Computed values

DFT-PBEsol run on TiMoRh3Co3 in P4mm, Ru_{Co} center (next to 4 Co, 4 Mo and 4 Rh), substituted fraction x = 1/12 finished: electronic density of states near the Fermi level (within about 0.4 eV) = 0.872 states/eV per atom
DFT (LDA) run on Cr3Si (trichromium silicide) in Pm-3n finished: electronic density of states near the Fermi level (within about 0.4 eV) = 0.691 states/eV per atom